## delta-tungsten mononitride, uniaxial [11-20] strain of -0.75%
GGA-PBE results
a-axis length: 2.865 Å
lattice constant c: 2.910 Å
ρ: 15.95 g/cm3
average nearest-neighbor distance ⟨dNN⟩: 2.199 Å
shortest W–neighbor distance in the first coordination shell: 2.199 Å
first-shell W bond distance (max.): 2.204 Å
observed: unstrained WN (hexagonal, P-6m2): density = 15940 kg/m³; unstrained WN (simple hexagonal, P-6m2): a = 2.893, c = 2.826 Å (298 K)

## VHI in P63/mmc, at 2 GPa
GGA-PBE results
a-axis length: 4.718 Å
lattice constant c: 7.029 Å
ρ: 4.384 g/cm3
average nearest-neighbor distance ⟨dNN⟩: 2.079 Å
shortest H–neighbor distance in the first coordination shell: 1.757 Å
first-shell H bond distance (max.): 1.757 Å